First-principles data

Crystal, Space group, Case, Functional, Remark, Result
arsenopyrite-type FeAsTe (010) surface, -, film thickness 9.1 Å, DFT (PBEsol), -, calculated energy gap 0.00 eV
HfTaVC2, R3m, -, HSE03, -, calculated energy gap 0.00 eV
Cs2RbK2CuSb2, R-3m, "neutral Cu vacancy, 32-atom cell, from the pure elements", vdW-DF2, doubtful: it includes the strain energy of another functional's geometry, formation energy 0.71 eV
BaAg2Ge2, I4/mmm, -, DFT (r2SCAN), -, mean density of states in a window of roughly ±0.2 eV centred on E_F 0.353 states/eV per atom
ordered Pt2Ge0.2Si0.8 (110) surface, C2/m, film thickness 10.7 Å, MS1, -, mean density of states in a window of roughly ±0.2 eV centred on E_F 0.409 states/eV per atom
Rb2NbF2Br4 (110) surface, C2/m, film thickness 5.9 Å, WC, "doubtful: a missing or small moment may come from starting with too little spin, or none", work function φ 3.86 eV
SnSi4C5, Cm, "neutral Sn interstitial, 30-atom cell, from the pure elements", DFT (PBEsol), -, formation energy 11.66 eV
Ti3W3Al2, R32, -, DFT (r2SCAN), -, lattice parameter a 7.130 Å; lattice parameter c 8.593 Å
ScAg3Zn2, P63/mmc, -, SevenNet-0 (machine-learned potential), -, arithmetic mean of the Voigt and Reuss shear moduli 13.27 GPa; Hill-averaged Young's modulus 37.73 GPa; elastic stiffness c11 121.1 GPa; elastic stiffness c12 96.57 GPa; elastic stiffness c13 59.35 GPa; elastic stiffness c33 85.95 GPa
MgScPd4Ga2, R-3m, "neutral Sc vacancy, 32-atom cell", r2SCAN+D3(BJ)-ATM, -, mean density of states in a window of roughly ±0.4 eV centred on E_F 0.443 states/eV per atom
YCo2P2, P4/nmm, -, DFT (r2SCAN), -, enthalpy of formation -1.01 eV per atom
Ba2Y2Ge2O (100) surface, I4/mmm, film thickness 4.6 Å, r2SCAN+D3(BJ), -, ionization energy 1.93 eV
AgSn5, Fmmm, "neutral Sn-on-Ag antisite, 24-atom supercell", HISS, -, mean density of states in a window of roughly ±0.4 eV centred on E_F 0.393 states/eV per atom
ZrTa7Co2Ni2, Cmm2, -, DFT (r2SCAN), -, mean density of states in a window of roughly ±0.4 eV centred on E_F 0.866 states/eV per atom; alloy formation enthalpy from the Cmme parent compounds Ta4CoNi and Zr4CoNi 10.81 meV/atom
Mg4IrPtSi2 (11-20) surface, P-6m2, film thickness 8.4 Å, DFT (r2SCAN), -, work function φ 4.25 eV
Hf3ZrMn2, P4/mmm, "neutral Mn-on-Hf antisite (14-fold site), 24-atom cell, from the pure elements", DFT (PBEsol), doubtful, formation energy 1.30 eV
SrMgPt2Sn, I-4m2, "(100) surface, 6.5 Å film", hybrid DFT (HSE06), -, work function φ 3.53 eV
ordered Zn0.5Cd0.5SnAs2, P1, -, MACE-MPA-0 (machine-learned potential), -, volume 27.8 Å³/atom
rhombohedral LN, R3c, "Bi on the Li site, site fraction 1/8", SevenNet-0 (machine-learned potential), -, substitutional energy 3.85 eV
LaZrSbO6, P312, "(11-20) surface, 8.1 Å film", DFT (r2SCAN), -, E_vac − E_CBM 3.74 eV
CoNi3Cu2Al6, Amm2, "neutral Al-on-Ni antisite (site 1 of 3), 24-atom supercell", hybrid DFT (HSE06), -, mean density of states in a window of roughly ±0.4 eV centred on E_F 0.169 states/eV per atom; spin polarization near E_F -9.30 %; cell spin magnetic moment 2.333 Bohr magnetons; maximum site-projected spin moment 1.371 Bohr magnetons
Cs2CuAuCl6 (100) surface, I4/mmm, film thickness 3.6 Å, DFT (r2SCAN), -, γ_surf 0.18 J/m2
Hf4ZrCN4, I4mm, "O substituting for N (site 1 of 4), 1 in 20", DFT (r2SCAN), -, lattice parameter a 3.221 Å; lattice parameter c 22.88 Å; mean distance between the dopant and its 6 nearest neighbours 2.353 Å; volumetric strain based on volume per atom 0.070 %
In7P6As, Imm2, "Si on the In site (site 3 of 4), site fraction 1/14", DFT (PBEsol), doubtful, substitutional energy 0.88 eV